Computed values

LaPd4Se2 (space group No. 136), point defect Ba_La, on 1 of 4 sublattice sites
functional: HSE06 hybrid DFT
substitution energy: 1.07 eV

As3Se2 (space group No. 166), point defect Pb_As (3-fold site), on 1 of 21 sublattice sites
functional: PET-MAD-S 1.6 (machine-learned potential)
remark: doubtful: it includes the strain energy of another functional's geometry
substitution energy: -1.09 eV

As3GaHf2 (space group No. 115), point defect Hg_Ga, on 1 of 8 sublattice sites
functional: DFT (PBEsol)
substitution energy: 1.07 eV

CsF6I (space group No. 148), point defect Cl_F, on 1 of 18 sublattice sites
functional: DFT (PBEsol)
substitution energy: 1.70 eV

Ca2N (space group No. 166), point defect C_N, on 1 of 16 sublattice sites
functional: r2SCAN meta-GGA
substitution energy: 3.48 eV

wurtz-stannite Cu2MgS4Si, point defect Re_Cu, on 1 of 8 sublattice sites
functional: optB86b-vdW
remark: doubtful: it includes the strain energy of another functional's geometry
substitution energy: 4.72 eV

IrSn (space group No. 164), point defect Al_Sn, on 1 of 18 sublattice sites
functional: PET-OMAD-S (machine-learned potential)
substitution energy: -0.12 eV

MgSnZn (space group No. 36), point defect Ga_Zn, on 1 of 8 sublattice sites
functional: r2SCAN+rVV10
remark: doubtful: it includes the strain energy of another functional's geometry
substitution energy: 0.27 eV

Al2LaMgPt4 (space group No. 166), point defect Ga_Al, on 1 of 8 sublattice sites
functional: DFT (PBEsol)
substitution energy: 0.60 eV

PdPt3S4 (space group P42/m), Bi substituting for S, 1 in 16
functional: DFT (PBEsol)
substitution energy: 2.60 eV

HfSe3 (space group No. 11), point defect Cu_Se (site 1 of 3), on 1 of 24 sublattice sites
functional: HSE06+D3(BJ)
remark: doubtful
substitution energy: 0.77 eV

La2PdGe2 (space group C2/m), Ni substituting for Pd, 1 in 6
functional: DFT (PBEsol)
substitution energy: 0.72 eV